Simulation summary

HSE06 (relaxed in HSE06) gives the molecular O2 interstitial defect in a-InGaZnO4 cooled at a rate of 270 K ps⁻¹ (at a site next to a void, relaxing in charge state 0 to triplet O2 with one O not bonded to any metal and the other bonded to In at 2.52 Å, Fermi level at the CBM, relative to O2 gas) (remark: a learned potential made the glass; not checked against measurements, and a related check on crystals missed; without dispersion; one site in one model) an E^f (q = 0) of 0.91 eV, an E^f (q = -1) of 0.20 eV and an E^f (q = -2) of -0.01 eV.
r²SCAN+rVV10 predicts that the etch step (*O)SiF3 + CF2(g) → SiF3-CF2-*O (CF2 inserting into the Si-O back bond; once the site has reacted with 1 HF) on amorphous SiO2 with 4.1 F per nm² (at a site with one Si that starts bonded to F at 1.56, F at 1.57, F at 1.57 and O at 1.61 Å, whose 1.61 Å bond breaks, 1.45 nm² cell) (remark: not checked against measurements; one patch of a glass that a learned potential made; one site of one small amorphous model; the surface is metastable, as it has a lower form) has an adsorption energy of the pre-reaction complex (negative if exothermic) of -0.22 eV and a product energy relative to the separated reactants of -1.10 eV.